We ran DFT-r2SCAN on ScAl2SiNO in R-3m and found that its ρ is 3.215 g cm⁻³, its average nearest-neighbor distance is 2.070 Å, its lattice parameter a is 3.212 Å, its c lattice constant is 54.47 Å and its mean bond length between the Si site and its 3 nearest neighbours is 2.480 Å.

When tetragonal ZrRhAl5 in P4/mmm (-0.8% isotropic strain within the (100) plane) is calculated with DFT-HSE06, the density of states N(E) averaged over approximately EF ± 0.2 eV is 0.232 states/eV per atom.